Computed values

H-covered Mo(100) at a coverage of 10.1 H atoms/nm², starting from the clean surface, reaction 1/2 H2(g) → H(surface), simulation cell with a 0.79 nm² cross-section parallel to the surface
functional: r²SCAN+rVV10
remark: this method missed its lab check; r2SCAN+rVV10's magnetism here may be an artefact
integral reaction energy at this coverage, averaged from zero coverage: -0.70 eV
mean energy of reaction for raising the coverage from 7.6 per nm² to this value: -0.66 eV

(0001) face of hexagonal La2O3, initially bare, after each of 3.3 O per nm² is replaced by 2 Cl, reaction O(surface) + 2 HCl(g) → 2 Cl(surface) + H2O(g), simulation cell with a 1.20 nm² cross-section parallel to the surface
functional: RPBE//r²SCAN+rVV10
remark: not checked against measurements; a rebuilt layer, which a real surface needn't reach
integral reaction energy at this coverage, averaged from zero coverage: -2.51 eV
mean energy of reaction for raising the coverage from 1.7 per nm² to this value: -3.21 eV

Si(111) bearing one F per top Si atom, following adsorption of 6.9 F per nm², reaction F(g) → F(surface), simulation cell with a 1.15 nm² cross-section parallel to the surface
functional: HSE06//r²SCAN+rVV10
remark: r2SCAN+rVV10 missed its lab check on metals; a rebuilt layer, which a real surface needn't reach
integral reaction energy at this coverage, averaged from zero coverage: -4.55 eV

H-passivated 4H-SiC(000-1), one H per surface C, after H→Br exchange of 1.0 atoms per nm², reaction H(surface) + HBr(g) → Br(surface) + H2(g), simulation cell with a 0.98 nm² cross-section parallel to the surface
functional: RPBE//r²SCAN+rVV10
remark: r2SCAN+rVV10 missed its lab check on metals; on the hexagonally stacked one of this polytype's two terraces
integral reaction energy at this coverage, averaged from zero coverage: 0.81 eV

SnO2(110) (rutile, initially clean) + 1.6 HBr(ads) per nm², reaction HBr(g) → HBr(surface, split or whole), simulation cell with a 1.29 nm² cross-section parallel to the surface
functional: rev-vdW-DF2//r²SCAN+rVV10
remark: not checked against measurements; sensitive to the slab's thickness
integral reaction energy at this coverage, averaged from zero coverage: -2.28 eV
mean energy of reaction for raising the coverage from 0.8 per nm² to this value: -2.30 eV

initially bare Si0.5Ge0.5(100), with buckled dimers (p(2×2)), after adsorbing 16.3 F per nm², reaction 1/2 F2(g) → F(surface), 1.23 nm² cell
functional: RPBE//r²SCAN+rVV10
remark: r2SCAN+rVV10 missed its lab check on metals; a rebuilt layer, which a real surface needn't reach; one random arrangement of the alloy
mean energy of reaction for raising the coverage from 13.1 per nm² to this value: -3.35 eV

Br-covered Ru(10-10) at a coverage of 1.1 Br atoms/nm², starting from the clean surface, reaction 1/2 Br2(g) → Br(surface), simulation cell with a 0.92 nm² cross-section parallel to the surface
functional: r²SCAN+rVV10
remark: this method missed its lab check; r2SCAN+rVV10's magnetism here may be an artefact
integral reaction energy at this coverage, averaged from zero coverage: -2.69 eV

O-covered Ta(110) at a coverage of 19.6 O atoms/nm², starting from the clean surface, reaction H2O(g) → O(surface) + H2(g), simulation cell with a 0.92 nm² cross-section parallel to the surface
functional: RPBE//r²SCAN+rVV10
remark: r2SCAN+rVV10 missed its lab check; a rebuilt layer, which a real surface needn't reach
integral reaction energy at this coverage, averaged from zero coverage: -1.64 eV

F/HfN(100) with 19.6 F atoms nm⁻² adsorbed on the originally clean surface, reaction HF(g) → F(surface) + 1/2 H2(g), simulation cell with a 0.81 nm² cross-section parallel to the surface
functional: rev-vdW-DF2//r²SCAN+rVV10
remark: not checked against measurements; a rebuilt layer, which a real surface needn't reach; the slab may be too thin
integral reaction energy at this coverage, averaged from zero coverage: -1.78 eV

N-covered Al(100) at a coverage of 0.8 N atoms/nm², starting from the clean surface, reaction N(g) → N(surface), simulation cell with a 1.27 nm² cross-section parallel to the surface
functional: rev-vdW-DF2//r²SCAN+rVV10
remark: r2SCAN+rVV10 missed its lab check; a rebuilt layer, which a real surface needn't reach
integral reaction energy at this coverage, averaged from zero coverage: -6.39 eV

Cl-capped Ge(111) (Cl:Ge = 1:1 in the top layer) carrying 14.4 adsorbed O per nm², reaction O(g) → O(surface), simulation cell with a 1.25 nm² cross-section parallel to the surface
functional: RPBE//r²SCAN+rVV10
remark: r2SCAN+rVV10 missed its lab check on metals; a rebuilt layer, which a real surface needn't reach
integral reaction energy at this coverage, averaged from zero coverage: -4.83 eV

rearranged form of bare C54-TiSi2(001), after adsorbing 0.6 S per nm², reaction H2S(g) → S(surface) + H2(g), 1.57 nm² cell
functional: rev-vdW-DF2//r²SCAN+rVV10
remark: not checked against measurements; a rebuilt layer, which a real surface needn't reach
integral reaction energy at this coverage, averaged from zero coverage: -2.10 eV